Computed values

* fluorinated monoclinic HfO2(001), with 7.6 bridging F per nm², surface Hf atom (bonded to 4 O and 2 F, and to N of the adsorbate; 1.0 Å below the adsorbate-free surface's top heavy atom) beside intact adsorbed aniline, coverage 0.95 per nm²: r2SCAN ΔSCF on r2SCAN+rVV10 geometries (remark: its lab check passed, but had no case like this; one of several forms of this termination; the surface is metastable, as it has a lower form; less sure for a transition metal in a compound) Hf 4f7/2 BE shift from the substrate signal -0.04 eV, Hf 4f7/2 BE shift from the substrate line (initial-state part only) -0.24 eV, final-state component of the Hf 4f7/2 CLS (referenced to the substrate line) 0.20 eV
* bare (010) surface of NiSi (space group Pnma, b < a and b < c), Hf atom (bonded to 4 N, and to Si and Ni of the surface) of intact adsorbed Hf(NMe2)4, 0.44 nm⁻² coverage: RPBE ΔSCF on r2SCAN+rVV10 geometries (remark: not checked against measurements; the thin slab distorts; the surface is metastable, as it has a lower form; partly dissociated, with a bond stretched by over 18%; less sure for a transition metal in a compound) ΔBE(Hf 4f7/2) + Φ(adsorbate-free surface), relative to Hf coordinated to 4 N in gaseous Hf(NMe2)4 0.27 eV
* Ge(100)(2×1) with 0.5 ML OH and 0.5 ML H paired on each dimer, with OH confined to one side of the row, Hf atom (in C8H25HfN4; bonded to 4 N, and to 2 O of the surface) of reacted Hf(NMe2)4 (turned into C8H26HfN4O (with H2O from the slab, on Ge and O)), 0.78 nm⁻² coverage: PBEsol ΔSCF on r2SCAN+rVV10 geometries (remark: not checked against measurements; other products may be lower; less sure for a transition metal in a compound) Hf 4f7/2 core-level binding energy shift relative to hafnium bonded to 4 nitrogen atoms in gas-phase tetrakis(dimethylamido)hafnium -0.30 eV